Calculated properties

With harmonic transition-state theory on optB88-vdW//rev-vdW-DF2, we obtain for NO* → N* + O* on the Hf,N-terminated (100) face of HfN (remark: the same calculation in rev-vdW-DF2 missed its lab check on barriers; the path may rise further; only an estimate, as no saddle converged) a log₁₀ of the forward rate constant kf (s⁻¹) at 200 °C of 10.2, a log₁₀ of the forward rate constant kf (s⁻¹) at 300 °C of 10.6, a log₁₀ of the forward rate constant kf (s⁻¹) at 400 °C of 10.9 and a log10 of the reverse reaction rate per site in s⁻¹ at unit coverages and 300 °C of -2.2.

Calculations on SiH3/CoSi(100) (Co/Si termination, Cp precoverage 1.9 nm⁻²) (supercell area of 1.56 nm²) with r²SCAN+rVV10//rev-vdW-DF2 (remark: the same calculation in rev-vdW-DF2 missed its lab check on clean surfaces; the slab's lower magnetic state isn't used; the clean surface's cell may differ in width) yield a weakening of adsorption relative to the clean surface (positive if weaker) of -0.05 eV.